| Compound | System | Method | Remark | Conduction band minimum below the vacuum level [eV] |
|---|---|---|---|---|
| PtSnS2Te2 | atomically thin sheet | optB86b-vdW | doubtful | 4.4 |
| Ge2NI | sheet | HSE06@PBE | - | 4.1 |